Simulation summary

At the RPBE//r2SCAN+rVV10 level, the etch step (*O)3SiF + HF(g) + H2O(g) → (*O)2SiF2 + *OH + H2O(g) (HF breaking the Si-O back bond, with H2O as the proton's relay; once the site has reacted with 1 HF) on α-quartz SiO2(0001) (bare, siloxane-bridged surface, no silanols) (1.44 nm² slab model) (remark: not checked against measurements) shows a combined adsorption energy E_ads of both molecules in the pre-reaction complex (negative if favourable) of -0.29 eV, a ΔE (separated reactants → separated products) of 0.44 eV, an energy of reaction for the most favourable site examined, with reactants and products at infinite separation of -0.07 eV and a ΔE_rxn from isolated reactants to adsorbed products (before desorption) of 0.32 eV.

According to ωB97M-V//r2SCAN+rVV10, the etch step (*N)2SiF2 + HF(g) + H2O(g) → (*N)SiF3 + *NH + H2O(g) (HF breaking the Si-N back bond, with H2O as the proton's relay; once the site has reacted with 1 HF; the site also has a dative bond to *NH2) on β-Si3N4(0001) with 6.0 NH2 and 6.0 NH per nm² (1.50 nm² cell) (remark: not checked against measurements; a proton is already shared or passed in the adsorbed state) has a combined adsorption energy of the two reactant molecules before reaction (negative = exothermic) of -1.23 eV.